## Ca2 P3 Pd6 (space group P-62m, #189)
r2SCAN meta-GGA results
electrons per atom (filled shells, Pd 4d): 9.3
band centre from the Fermi level (filled shells, Pd 4d): -3.44 eV
electrons per atom (filled shells, P 3p): 3.9
band centre from the Fermi level (filled shells, P 3p): -4.32 eV

## Ca4 Ni1 Sn8 (space group Pmm2, #25)
r2SCAN meta-GGA results
field gradient Vzz (Ni): -1.97 ×10²¹ V/m²
field gradient's asymmetry (Ni): 0.57
quadrupole coupling size (Ni): 7.71 MHz
highest NQR line (Ni): 4.06 MHz